Compound & Space group & System & Method & Result \\
\hline
CsCuLa2Se4(100) surface & Cmcm & outermost layer CsCuLa2Se4, subsurface CsCuLa2Se4 & r2SCAN+rVV10 & Cs surface-atom displacement along the outward normal, referenced to the slab center 0.20 Å; Cu surface-atom displacement along the outward normal, referenced to the slab center -0.57 Å; La surface-atom displacement along the outward normal, referenced to the slab center -0.23 Å \\
K2O26PdS8(001) surface & P-1 & outermost layer O, subsurface O and K & DFT (r2SCAN) & O surface-atom displacement along the outward normal, referenced to the slab center -0.01 Å \\
Heusler MnPd2Sn(110) surface & - & outermost layer MnPd2Sn, subsurface MnPd2Sn & DFT (r2SCAN) & Pd surface-atom displacement along the outward normal, referenced to the slab center -0.14 Å; Mn surface-atom displacement along the outward normal, referenced to the slab center -0.01 Å; Sn surface-atom displacement along the outward normal, referenced to the slab center 0.14 Å \\
tetragonal spinel Mn2O4Ti(110) surface & - & outermost layer a half-occupied layer of Mn, subsurface O & r2SCAN+U & Mn surface-atom displacement along the outward normal, referenced to the slab center -0.75 Å \\
B2Eu2GeO8(100) surface & Pbcn & outermost layer O, subsurface B & DFT (r2SCAN) & O surface-atom displacement along the outward normal, referenced to the slab center -0.24 Å \\
ordered Hg0.4Cd0.6Se0.2S0.8(100) surface & I-4m2 & outermost layer Hg2Cd3SeS4, subsurface Hg2Cd3SeS4 & r2SCAN+rVV10 & Hg surface-atom displacement along the outward normal, referenced to the slab center -0.52 Å; Cd surface-atom displacement along the outward normal, referenced to the slab center -0.50 Å; Se surface-atom displacement along the outward normal, referenced to the slab center 0.35 Å; S surface-atom displacement along the outward normal, referenced to the slab center 0.14 Å \\
Tutton's salt Cs2Fe(SO4)2·6H2O(10-2) surface & - & outermost layer a half-occupied layer of H, subsurface a half-occupied layer of H and H & r2SCAN+U & H surface-atom displacement along the outward normal, referenced to the slab center -1.06 Å \\
Cr2P5O16 & P2/c & (100) surface, ending in half a plane of O over half a plane of O and O & DFT (r2SCAN) & O surface-atom displacement along the outward normal, referenced to the slab center -0.03 Å \\
S2Sb2Se(010) surface & Pnma & outermost layer S2Sb2Se, subsurface S2Sb2Se & r2SCAN+rVV10 & Se surface-atom displacement along the outward normal, referenced to the slab center 0.11 Å \\
rock-salt NdP(110) surface & - & outermost layer a half-occupied layer of NdP, subsurface NdP & DFT (r2SCAN) & Nd surface-atom displacement along the outward normal, referenced to the slab center -0.23 Å; P surface-atom displacement along the outward normal, referenced to the slab center -0.11 Å \\
As2HfO8Sr(11-2) surface & C2/m & outermost layer O, subsurface O and O & DFT (r2SCAN) & O surface-atom displacement along the outward normal, referenced to the slab center -0.23 Å \\
cotunnite (Cl2Pb) & Pnma & (101) slab, outermost layer Cl, subsurface Pb & r2SCAN+rVV10 & Cl surface-atom displacement along the outward normal, referenced to the slab center 0.07 Å \\